Simulation summary

hexagonal Ge2PtTi6 [P-62m]; PET-OMat-S (machine-learned potential); shear modulus (VRH average): 54.66 GPa; VRH Young's modulus: 144.5 GPa; C11: 220.9 GPa; C12: 98.17 GPa; C13: 113.0 GPa; C33: 149.2 GPa
MgO2 [Pa-3], (110) surface, 5.1 Å film; r2SCAN; conduction band minimum below the vacuum level: 2.38 eV
In5As2Sb3 [C2/m], neutral Sb vacancy (site 1 of 2), 30-atom cell, from the pure elements; r2SCAN; defect formation enthalpy ΔH_f: 0.00 eV
(001) monoclinic NTiZr surface [C2/m], film thickness 4.9 Å; r2SCAN (remark: doubtful: the average over energy may be far from the value at the Fermi level itself, and can even change the other way); mean density of states in a window of roughly ±0.2 eV centred on E_F: 1.000 states/eV per atom
TaPd8 [I4/mmm]; BLYP (remark: doubtful: it includes the strain energy of another functional's geometry); formation energy from the elements: -0.26 eV atom⁻¹
Hf2Te6Ti, two-dimensional (2D) nanosheet; r2SCAN; electron work function: 4.95 eV
La10Sn4O3 [I4/mmm], neutral La vacancy (site 3 of 4), 34-atom cell; TM; mean density of states in a window of roughly ±0.4 eV centred on E_F: 0.841 states/eV per atom
InGa4NAs4 [R3m], (11-20) surface, 5.9 Å film; HISS; ionization potential (IP): 5.83 eV
Ba2Ir2SnSi [P4mm], Bi substituting for Sn, 1 in 4; LDA; mean density of states in a window of roughly ±0.4 eV centred on E_F: 0.591 states/eV per atom
tetragonal GaRh9W2 [P4/mmm]; r2SCAN; mean density of states in a window of roughly ±0.4 eV centred on E_F: 0.639 states/eV per atom
Rh3Pt [P63/mmc], (0001) surface, 4.4 Å film; rev-vdW-DF2 (remark: doubtful); mean density of states in a window of roughly ±0.2 eV centred on E_F: 1.713 states/eV per atom
(110) tetragonal Fe4Pt5 surface [I4/mmm], film thickness 5.7 Å; PBEsol; electron work function: 5.06 eV